compound & space group & theory & theoretical band gap [eV] \\
\hline
CaEu(CN$_2$)Br$_2$ & #8 & HSE06 & 3.3 \\
HgPuCl6 & C2/m & HSE06 & 2.2 \\
Sc$_2$ZrZn$_3$ & #164 & r2SCAN & 0.0 \\
P2 Re4 Th1 & Cmmm, orthorhombic & r2SCAN & 0.0 \\
MnC12N4H8Se2Cl2 & P-1 & HSE06 & 2.7 \\
Ag2CdSiTe2Se2 & C2 & GW (G0W0 from r²SCAN) & 1.4 \\
C$_{24}$H$_{34}$O$_6$ & #5 & HSE06 & 4.8 \\
Sc4RuZn3 & P4/mmm & r2SCAN & 0.0 \\
Pu$_2$CuSi$_2$ & #12 & r2SCAN & 0.0 \\
LiAg$_2$SbSe$_4$ & #82 & HSE06 & 1.2 \\
Rb$_2$Ce$_2$NpS$_6$ & #12 & HSE06 & 2.4 \\
Sr$_4$Ti$_4$O$_{11}$ & #38 & HSE06 & 0.0 \\
Ca$_4$Al$_6$O$_{12}$Te & #217 & GW (G0W0 from r²SCAN) & 5.5 \\
C$_{16}$H$_{10}$O$_{10}$Zn$_2$ & #2 & HSE06 & 3.5 \\
La3FeO7 & Cmcm & HSE06 & 0.3 \\
CaY$_2$Se$_4$ & #63 & HSE06 & 1.7 \\